DFT results

unsupported 8-cation-layer HfO$_{2}$ ($\bar{1}$01) slab cleaved from the monoclinic P21/c phase, after adsorption of 3 NH$_{3}$ per 35 Å² on each of the two surfaces by r2SCAN+rVV10 (remark: not checked against measurements; some molecules are loosely bound and turn easily; sensitive to the arrangement of H) -> ⟨q$_{Bader}$⟩ of cations in cation layer 1 (numbered from the higher-E$_{vac}$ side) 2.61 e, ⟨q$_{Bader}$⟩ of cations in cation layer 2 (numbered from the higher-E$_{vac}$ side) 2.65 e, ⟨q$_{Bader}$⟩ of cations in cation layer 3 (numbered from the higher-E$_{vac}$ side) 2.65 e, ⟨q$_{Bader}$⟩ of cations in cation layer 4 (numbered from the higher-E$_{vac}$ side) 2.65 e, ⟨q$_{Bader}$⟩ of cations in cation layer 5 (numbered from the higher-E$_{vac}$ side) 2.65 e, ⟨q$_{Bader}$⟩ of cations in cation layer 6 (numbered from the higher-E$_{vac}$ side) 2.65 e